At the r²SCAN+rVV10 level, hexagonal Ca6IrSb2 (space group P-62m, no. 189) shows a Ca 3d PDOS at EF (states/eV/Ca atom) of 0.31, an Ir 5d PDOS at EF (states/eV/Ir atom) of 0.11, a Sb 5s PDOS at EF (states/eV/Sb atom) of 0.012 and a Sb 5p PDOS at EF (states/eV/Sb atom) of 0.10.

According to r2SCAN, Sc3Ni2CuAl3 (space group P-62m) has a real part of the dielectric function at 633 nm of 1.3 and an imaginary part of the dielectric function at 633 nm of 25.

According to r²SCAN+rVV10, trigonal Cs2LiRhBr6 (space group P-3m1, no. 164) has a Li quadrupolar coupling magnitude of 0.022 MHz, a highest Li NQR frequency of 0.011 MHz, a principal component of the electric field gradient at the rhodium site of 0.21 ×10²¹ V/m², an EFG asymmetry parameter η at the Rh site of 0.00, a principal component of the electric field gradient at the bromine site of 38.6 ×10²¹ V/m² and an EFG asymmetry parameter η at the Br site of 0.12.

At the r²SCAN+U level, tetragonal BaCuSi2O6 (space group I41/acd, no. 142) shows a convex hull distance ΔE_hull of 0.0 meV atom⁻¹ and a D_calc of 4.18 g/cm3.